Calculated properties

r2SCAN+rVV10 gives a free-standing (101) slab of polar orthorhombic (Pca21) HfO2 with 8 cation layers (c as the polar axis, 3 surface oxygen exchanged one-for-one for NH on each side per 36 Å² cell) (remark: not checked against measurements; it may have no barrier to the lower form; only metastable) a mean metal–NH distance for NH bonded to 3 metal atoms at the positive polar face of 2.21 Å, a mean net charge from Bader analysis of NH with 3 cation neighbours on the polarisation's positive face of -1.19 e, a mean metal–NH2 distance for NH2 bonded to 2 metal atoms at the positive polar face of 2.32 Å, a mean net charge from Bader analysis of NH2 with 2 cation neighbours on the polarisation's positive face of -0.66 e, an average bond length of 2-fold coordinated O at the positive polar surface of 1.99 Å and an average net atomic charge (Bader) of oxygen with 2 cation neighbors at the polarization's positive face of -1.26 e.

r2SCAN+rVV10 predicts that a free-standing (101) slab of polar orthorhombic (Pca21) Hf0.5Zr0.5O2 with 8 cation layers (P ∥ c, alt. Hf/Zr planes, O swapped for NH on both sides, 1 per side per 37 Å²) (remark: not checked against measurements) has a mean metal–NH distance for NH bonded to 3 metal atoms at the positive polar face of 2.28 Å, a mean net charge from Bader analysis of NH with 3 cation neighbours on the polarisation's positive face of -1.19 e, an average bond length of 2-fold coordinated O at the positive polar surface of 2.00 Å, an average net atomic charge (Bader) of oxygen with 2 cation neighbors at the polarization's positive face of -1.26 e, an average bond length of 3-fold coordinated O at the positive polar surface of 2.12 Å and an average net atomic charge (Bader) of oxygen with 3 cation neighbors at the polarization's positive face of -1.32 e.

r2SCAN+rVV10 gives a free-standing (101) film of 8 cation layers cut from polar orthorhombic (Pca21) ZrO2 (polar axis c, with 3 × (O replaced by NH) on each face per 37 Å² cell, faces named by its polarization as cut) (remark: not checked against measurements; the film left that phase as it relaxed, and what it became depends on the search) a mean metal–NH distance for NH bonded to 3 metal atoms at the positive polar face of 2.26 Å, a mean net charge from Bader analysis of NH with 3 cation neighbours on the polarisation's positive face of -1.21 e, a mean metal–NH2 distance for NH2 bonded to 2 metal atoms at the positive polar face of 2.43 Å, a mean net charge from Bader analysis of NH2 with 2 cation neighbours on the polarisation's positive face of -0.69 e, an average bond length of 3-fold coordinated O at the positive polar surface of 2.13 Å and an average net atomic charge (Bader) of oxygen with 3 cation neighbors at the polarization's positive face of -1.33 e.